Simulation summary

r2SCAN meta-GGA predicts that Sc<sub>3</sub>Pd<sub>2</sub>Zn<sub>3</sub> (P-62m) has a hyperbolic window width of 0.00 eV and an average interband ε₂ between 800 and 2500 nm of 53.
r²SCAN+rVV10 gives PdRh<sub>3</sub>Te<sub>8</sub> (C2/m) a hyperbolic window width of 0.00 eV and an average interband ε₂ between 800 and 2500 nm of 28.
r2SCAN meta-GGA predicts that Zr<sub>4</sub>PtCu (P4/mmm) has a hyperbolic window width of 0.00 eV and an average interband ε₂ between 800 and 2500 nm of 46.
r2SCAN meta-GGA predicts that Mg3Ir (Pnma) has a hyperbolic window width of 0.00 eV and an average interband ε₂ between 800 and 2500 nm of 31.